{"compound": "MoSi2C3", "space_group": "P3m1", "system": "+0.5% biaxial strain in the (0001) plane", "method": "DFT (r2SCAN)", "density of states within about 0.4 eV of the Fermi level [states/eV per atom]": 0.320}
{"compound": "ordered Ti0.5Zr0.5GeO4", "space_group": "I-4m2", "method": "DFT (PBE)", "remark": "doubtful", "electron effective mass [electron masses]": 3.61}
{"compound": "Sc2MgO4", "space_group": "R3m", "method": "rigid-ion Morse (force field)", "volume [Å³ per atom]": 12.5}
{"compound": "B6N5P", "space_group": "Amm2", "method": "PBE+D3(BJ)", "volume [Å³ per atom]": 10.0}